Computed values

orthorhombic IrTa (Pmma, No. 51) was studied in r²SCAN + spin-orbit coupling (remark: not checked against measurements; the phonons aren't converged; the lattice has imaginary phonons at 295 K in one or more functionals), where its a-axis ρ₀λ figure of merit in the constant-mean-free-path approximation equals 14.6 ×10⁻¹⁶ Ω m², its ρλ along the b axis at constant λ equals 6.46 ×10⁻¹⁶ Ω m², its c-axis ρ₀λ figure of merit in the constant-mean-free-path approximation equals 10.6 ×10⁻¹⁶ Ω m² and its (ρ₀λ)_avg, average over transport directions, constant mean free path equals 9.44 ×10⁻¹⁶ Ω m².

Within r²SCAN + spin-orbit coupling, hexagonal RuTiP (P-62m, No. 189) (remark: not checked against measurements; the lattice has imaginary phonons at 295 K in one or more functionals) is found to have an a-axis ρ₀λ figure of merit in the constant-mean-free-path approximation of 28.4 ×10⁻¹⁶ Ω m², a c-axis ρ₀λ figure of merit in the constant-mean-free-path approximation of 8.01 ×10⁻¹⁶ Ω m² and a (ρ₀λ)_avg, average over transport directions, constant mean free path of 15.4 ×10⁻¹⁶ Ω m².

tetragonal Sn5Li2 (P4/mbm, No. 127) (r2SCAN-optimized geometry) was studied in r²SCAN + spin-orbit coupling, where its a-axis ρ₀λ figure of merit in the constant-mean-free-path approximation equals 11.7 ×10⁻¹⁶ Ω m², its c-axis ρ₀λ figure of merit in the constant-mean-free-path approximation equals 10.4 ×10⁻¹⁶ Ω m² and its resistivity-mean free path product ρλ in the constant-λ approximation (from the orientationally averaged conductivity) equals 11.2 ×10⁻¹⁶ Ω m².

orthorhombic CoReB (Pnma, No. 62) was studied in LAK (remark: not checked against measurements; the lattice has imaginary phonons at 295 K in one or more functionals), where its a-axis ρ₀λ figure of merit in the constant-mean-free-path approximation equals 25.5 ×10⁻¹⁶ Ω m², its ρλ along the b axis at constant λ equals 8.58 ×10⁻¹⁶ Ω m², its c-axis ρ₀λ figure of merit in the constant-mean-free-path approximation equals 16.2 ×10⁻¹⁶ Ω m² and its (ρ₀λ)_avg, average over transport directions, constant mean free path equals 13.8 ×10⁻¹⁶ Ω m².